{"formula": "Ga2Al5P4As3", "sg": "P1", "case": "neutral H interstitial, 28-atom cell, from the pure elements", "xc": "HSE06", "remark": "doubtful: it includes the strain energy of another functional's geometry", "defect formation energy [eV]": 2.19}
{"formula": "tetragonal Pt-Cu-Al compound PtCuAl₆", "sg": "P4/mmm", "case": "neutral Va_Cu center, relative to the pure elements, supercell of 32 atoms", "xc": "LDA", "remark": "doubtful: it includes the strain energy of another functional's geometry", "defect formation energy [eV]": 0.46}
{"formula": "tetragonal Ta-Ir-Co-Al compound TaIrCoAl", "sg": "P4mm", "case": "neutral Al_Ta center, relative to the pure elements, supercell of 32 atoms", "xc": "r2SCAN+rVV10", "defect formation energy [eV]": 0.19}
{"formula": "trigonal HgZn₇S₄Te₄", "sg": "P3m1", "case": "neutral Va_S center (site 4 of 4), relative to the pure elements, supercell of 48 atoms", "xc": "PBEsol", "defect formation energy [eV]": 3.53}